Computed values

Formula	Symmetry	Theory	Remark	Energy of mixing ΔE<sub>mix</sub> (reference states: CuCd<sub>2</sub>GaTe<sub>4</sub> and CuCd<sub>2</sub>GaS<sub>4</sub>, both in space group I-42m) [meV/atom]
CuCd2GaTe2S2	C2	r2SCAN+D3(BJ)	doubtful: it includes the strain energy of another functional's geometry	26.76